We ran DFT-LDA on the (11-20) YPtP surface (space group P-6m2) (12.2 Å slab) and found that its E_vac − E_F is 4.35 eV. We ran HSE06 hybrid DFT on the (10-10) MgYAl surface (space group P6_3/mmc) (4.4 Å slab) and found that its E_vac − E_F is 3.13 eV.